B3LYP-D4/C-PCM with no outer waters predicts that the aqueous [Zr(C₂H₃O₂)₂(OH)₃]⁻ ion (distorted pentagonal bipyramidal, singlet, ligand bound by 4 carboxyl O; ligand, in any protonation state: acetate) has a length of the O–H bond to the most positive H atom of 0.968 Å, a zero-point energy (ZPE) of 361.0 kJ/mol and a coordination number of Zr of 7. B3LYP-D4/C-PCM with no outer waters predicts that [Ru(C₁₀H₁₂N₂O₈)(H₂O)]²⁻(aq) (octahedral, singlet, ligand bound by 2 amine N and 3 carboxyl O; ligand, in any protonation state: ethylenediaminetetraacetate) has a length of the O–H bond to the most positive H atom of 0.968 Å, a zero-point energy (ZPE) of 693.8 kJ/mol and a coordination number of Ru of 6. B3LYP-D4/C-PCM with no outer waters gives [WO₃(C₆H₄NO₂)(OH)]²⁻(aq) (distorted octahedral, singlet, ligand bound by 1 carboxyl O and 1 ring N; ligand, in any protonation state: picolinate) a length of the O–H bond to the most positive H atom of 0.967 Å, a zero-point energy (ZPE) of 301.6 kJ/mol and a coordination number of W of 6. B3LYP-D4/C-PCM with no outer waters predicts that aqueous [In(CH2N5)2(OH)(H2O)3] (distorted octahedral, singlet, ligand bound by 2 ring N; ligand, in any protonation state: 5-aminotetrazolate) has a length of the O–H bond to the most positive H atom of 0.972 Å, a zero-point energy (ZPE) of 510.5 kJ/mol and a coordination number of In of 6. B3LYP-D4/C-PCM with no outer waters gives the uncharged aqueous species [Mo(C₂O₄)(OH)₂(H₂O)₂] (distorted octahedral, triplet, ligand bound by 2 carboxyl O; ligand, in any protonation state: oxalate) a length of the O–H bond to the most positive H atom of 0.974 Å, a zero-point energy (ZPE) of 270.3 kJ/mol and a coordination number of Mo of 6. B3LYP-D4/C-PCM with no outer waters gives the uncharged aqueous species [Cr(C₂H₅O₇P₂)(H₂O)₄] (octahedral, quartet, ligand bound by 2 phosphoryl O, protonated at alcohol O and phosphoryl O; ligand, in any protonation state: 1-hydroxyethane-1,1-diphosphonate) a length of the O–H bond to the most positive H atom of 0.973 Å, a zero-point energy (ZPE) of 521.9 kJ/mol and a coordination number of Cr of 6. B3LYP-D4/C-PCM with no outer waters predicts that the aqueous species La(C₂H₇O₇P₂)(H₂O)₇²⁺ (capped square antiprismatic, singlet, ligand bound by 2 phosphoryl O, protonated at alcohol O and phosphoryl O ×3; ligand, in any protonation state: 1-hydroxyethane-1,1-diphosphonate) has a length of the O–H bond to the most positive H atom of 0.974 Å, a zero-point energy (ZPE) of 746.8 kJ/mol and a coordination number of La of 9. B3LYP-D4/C-PCM with no outer waters predicts that [Hf(C₂H₅O₂)(OH)₅]²⁻(aq) (octahedral, singlet, ligand bound by 1 alcohol O, protonated at alcohol O; ligand, in any protonation state: ethylene glycol) has a length of the O–H bond to the most positive H atom of 0.966 Å, a zero-point energy (ZPE) of 351.7 kJ/mol and a coordination number of Hf of 6. B3LYP-D4/C-PCM with no outer waters gives the uncharged aqueous species [Mo(C₆H₄O₂)(OH)₂(H₂O)₂] (distorted octahedral, triplet, ligand bound by 2 phenolic O; ligand, in any protonation state: catecholate) a length of the O–H bond to the most positive H atom of 0.973 Å, a zero-point energy (ZPE) of 426.6 kJ/mol and a coordination number of Mo of 6. B3LYP-D4/C-PCM with no outer waters gives [Cu(C₅H₈NO₂)(H₂O)₄]⁺ dissolved in water (octahedral, doublet, ligand bound by 1 amine N and 1 carboxyl O; ligand, in any protonation state: L-prolinate) a length of the O–H bond to the most positive H atom of 0.972 Å, a zero-point energy (ZPE) of 608.2 kJ/mol and a coordination number of Cu of 6. B3LYP-D4/C-PCM with no outer waters predicts that aqueous [Ca(C4H4O6)(OH)(H2O)4]⁻ (distorted octahedral, singlet, ligand bound by 1 carboxyl O, protonated at alcohol O ×2; ligand, in any protonation state: L-tartrate) has a length of the O–H bond to the most positive H atom of 0.969 Å, a zero-point energy (ZPE) of 519.9 kJ/mol and a coordination number of Ca of 6. B3LYP-D4/C-PCM with no outer waters predicts that the aqueous species V(NH₃)(OH)(H₂O)₄²⁺ (S = 1 state in an octahedral environment) has a length of the O–H bond to the most positive H atom of 0.972 Å, a zero-point energy (ZPE) of 395.9 kJ/mol and a coordination number of V of 6. B3LYP-D4/C-PCM with no outer waters predicts that [Ce(SO₃)(H₂O)₇]⁺ dissolved in water (capped square antiprismatic, doublet, ligand bound by 2 O; ligand, in any protonation state: sulfite) has a length of the O–H bond to the most positive H atom of 0.970 Å, a zero-point energy (ZPE) of 464.7 kJ/mol and a coordination number of Ce of 9. B3LYP-D4/C-PCM with no outer waters gives the aqueous species Ga(C₅H₈NO₂)(H₂O)₄²⁺ (octahedral, singlet, ligand bound by 1 amine N and 1 carboxyl O; ligand, in any protonation state: L-prolinate) a length of the O–H bond to the most positive H atom of 0.974 Å, a zero-point energy (ZPE) of 623.6 kJ/mol and a coordination number of Ga of 6. B3LYP-D4/C-PCM with no outer waters gives the uncharged aqueous species [Ge(C₄H₅O₅)(OH)₃] (tetrahedral, singlet, ligand bound by 1 alcohol O, protonated at carboxyl O ×2; ligand, in any protonation state: L-malate) a length of the O–H bond to the most positive H atom of 0.974 Å, a zero-point energy (ZPE) of 371.4 kJ/mol and a coordination number of Ge of 4. B3LYP-D4/C-PCM with no outer waters gives aqueous [Mg(C2O4)(OH)(H2O)3]⁻ (octahedral, singlet, ligand bound by 2 carboxyl O; ligand, in any protonation state: oxalate) a length of the O–H bond to the most positive H atom of 0.970 Å, a zero-point energy (ZPE) of 289.5 kJ/mol and a coordination number of Mg of 6.